Calculated properties

Task: estimate the HSE06 ΔSCF on r2SCAN geometries result for a Ga atom (neighbours O at 1.85, 1.93, 1.93, 1.96 and 2.09 Å; nearest metal Zn at 3.04 Å; 2.68 Å from the defect) at interstitial H (charge +1; as a hydroxyl; nearest metals In at 2.5 Å, Ga at 2.6 Å, Ga at 2.7 Å, Zn at 2.7 Å and In at 3.0 Å) in amorphous InGaZnO4 (remark: not checked against measurements; a learned potential made the glass; without the cell's charged background, about 0.2 eV higher per unit of positive charge).
Answer: core-level Ga 2p binding-energy shift (relative to its element's mean in the defect-free film) -0.13 eV

Q: What does LAK ΔSCF on r2SCAN geometries give for a Ga atom (neighbours O at 1.80, 1.82, 1.86 and 2.00 Å; nearest metal Ga at 3.02 Å; 2.46 Å from the defect) at interstitial H (charge +1; as a hydroxyl; nearest metals Ga at 2.5 Å, Ga at 2.6 Å, In at 2.9 Å, In at 3.3 Å and Zn at 3.5 Å) in a-In–Ga–Zn–O with cation ratio In:Ga:Zn = 1:3:2 (remark: not checked against measurements; a learned potential made the glass; without the cell's charged background, about 0.2 eV higher per unit of positive charge)?
A: The core-level Ga 2p binding-energy shift (relative to its element's mean in the defect-free film) is 0.59 eV.